Ba3FeN3 (0001) (P6_3/m, No. 176) by r²SCAN -> surface energy γ 0.55 J/m^2
ZnPbBiAs (11-20) (R3m, No. 160) by RPBE -> surface energy γ 0.06 J/m^2
Hf2TiSi2 (1 1 1) (P4/mbm, No. 127) by GGA-PBEsol -> surface energy γ 2.36 J/m^2
HgCd2Te3 (11-20) (P3m1, No. 156) by r2SCAN+rVV10 -> surface energy γ 0.34 J/m^2
MoSi2-type Ti2Pd (I4/mmm), (110) surface by r²SCAN -> surface energy γ 2.12 J/m^2
La2CrO6 (3 1 0) (C2/c, No. 15), no spin by r²SCAN -> surface energy γ 0.60 J/m^2
bcc Pd (1 0 0) by r²SCAN -> surface energy γ 1.85 J/m^2 [lab value: Pd (fcc, Fm-3m): mean surface energy 2.1 J/m²]
RuSi15B8P8 (1 0 0) (C2, No. 5) by r²SCAN -> surface energy γ 1.53 J/m^2